Calculated properties

compound & system & theory & remark & result \\
\hline
an uncharged 180° domain wall in an SnS-type monolayer of GeSe & at +4% strain along the armchair axis with the other axis held, started between two rows, two walls per 6 cells & PBEsol & not checked against measurements; the wall may be at a saddle, and functionals differ widely & domain wall formation energy (< 0 when stripe domains are lower in energy) 58.74 meV/Å; maximum polar displacement between domain walls normalized to the single-domain value 0.85 \\
uncharged 180° domain wall in an SnS-type monolayer of GeS & at +2% strain along the armchair axis with the other axis held, started on a row with an upper metal, two walls per 10 cells & LDA & not checked against measurements; the wall may be at a saddle, and functionals differ widely & domain wall formation energy (< 0 when stripe domains are lower in energy) 73.14 meV/Å; wall width from the steepest gradient between rows 6.1 Å; maximum polar displacement between domain walls normalized to the single-domain value 0.99 \\
uncharged 180° domain wall in an SnS-type monolayer of GeTe & relaxation started from a wall between two rows, 10 cells per pair of walls & r2SCAN+rVV10 & not checked against measurements; the wall may be at a saddle, and functionals differ widely & domain wall formation energy (< 0 when stripe domains are lower in energy) 84.59 meV/Å; wall width from the steepest gradient between rows 7.4 Å; maximum polar displacement between domain walls normalized to the single-domain value 0.96 \\
uncharged 180° domain wall in a CuInP2S6-type monolayer of CuGaP2Se6 & started between two rows of mobile ions, two walls per 4 cells & r2SCAN+rVV10 & not checked against measurements; the wall may be at a saddle, and functionals differ widely & domain wall formation energy (< 0 when stripe domains are lower in energy) -8.91 meV/Å; wall width from the steepest gradient between rows 5.4 Å; maximum polar displacement between domain walls normalized to the single-domain value 1.02 \\